Compound & Space group & System & Functional & Remark & Result \\
\hline
wolframite-type gallium tantalate & - & migration of the O vacancy, ion charge: -2, path: the easiest & HSE06 on a learned potential's paths & - & migration barrier 1.34 eV \\
Mg3CdTe4 & P-4m2 & Co on Mg's site, site 2f at 0.5 0.5 0.25 & r2SCAN+rVV10 with HSE06 band edges & - & (1+/0) charge transition level above the VBM 0.04 eV; (1+/0) charge transition level below the CBM 2.73 eV; (0/1-) charge transition level above the VBM 2.07 eV; (0/1-) charge transition level below the CBM 0.70 eV \\
Ge8Se7S & P-1 & S vacancy & r2SCAN+rVV10 with HSE06 band edges & further charges may be stable & number of unpaired spins in charge state +2 0.00; number of unpaired spins in charge state 0 0.00; number of unpaired spins in charge state -1 1; number of unpaired spins in charge state -2 0.00 \\
hexagonal lanthana & P-3m1, #164 & complex formed by a Sr-for-La substitution and a Si-for-La substitution & HSE06 & the host may rearrange around Si_La–Sr_La(+2); shallow levels aren't counted & max. stable charge state 2 e \\
monoclinic In$_2$Cr$_3$O$_8$ & C2/m, #12 & - & r2SCAN & - & minimum chromium–oxygen bond distance d$_{min}$ 1.90 Å; minimum indium–oxygen bond distance d$_{min}$ 2.12 Å \\
CaTiGeO5 & C2/c & O vacancy, site 4e at 0 0.07 0.25 & r2SCAN with HSE06 band edges & further charges may be stable; By its imaginary polar vibration the perfect crystal would distort at 0 K, and these numbers are for the undistorted form & E$_{ZPL}$ (hole capture, initial charge +1) 3.92 eV; reorganization energy for hole capture by the q = +1 defect 0.93 eV; ⟨ħω⟩ (h⁺ capture, initial q = +1) 87 meV; S (Huang–Rhys, lower bound) for h⁺ capture at q = +1 10.7; classical activation barrier to radiationless hole capture at a centre of charge +1 2.39 eV; luminescence peak if a centre of charge +1 captures a hole radiatively 2.99 eV \\
arsenopyrite (iron sulfarsenide) & - & Se-for-S substitution, in the growth that favours it most & r2SCAN with HSE06 band edges & - & formation energy E$_f$ of the defect with charge 0 for a Fermi level at the top of the valence band 0.37 eV \\
ThNBr & P4/nmm & interstitial H & r2SCAN+rVV10 with HSE06 band edges & - & (1+/1-) charge transition level above the VBM 2.46 eV; (1+/1-) charge transition level below the CBM 1.17 eV \\
m-lanthanum niobate(11-1) & - & terminated by O over La & r2SCAN & - & E$_{surf}$ 1.04 J/m^2 \\
monoclinic Sr$_2$InNbO$_6$ & P2$_1$/c, #14 & Ti-for-Nb substitution & r2SCAN with HSE06 band edges & further charges may be stable & (0/1-) charge transition level above the VBM 1.17 eV; (0/1-) charge transition level below the CBM 4.11 eV \\
monoclinic hafnia & - & complex formed by a vacancy on the O sublattice and a Sc-for-Hf substitution & r2SCAN & - & minimum computed energy of the pair at 3.57 Å relative to the pair at its shortest separation (total charge +1) 0.48 eV; minimum computed energy of the pair at 3.73 Å relative to the pair at its shortest separation (total charge +1) 0.56 eV; minimum computed energy of the pair at 3.92 Å relative to the pair at its shortest separation (total charge +1) 0.52 eV; minimum computed energy of the pair at 4.28 Å relative to the pair at its shortest separation (total charge +1) 0.52 eV; minimum computed energy of the pair at 4.52 Å relative to the pair at its shortest separation (total charge +1) 0.51 eV; minimum computed energy of the pair at 4.77 Å relative to the pair at its shortest separation (total charge +1) 0.52 eV \\
monoclinic germanium monosulfide & P2$_1$/m, #11 & Li-for-Ge substitution & r2SCAN+rVV10 with HSE06 band edges & The perfect crystal gains by a distortion that a defect or a carrier set off in another calculation, so it is probably unstable at 0 K, and these numbers are for the undistorted form & (0/1-) charge transition level above the VBM 0.01 eV; (0/1-) charge transition level below the CBM 0.46 eV \\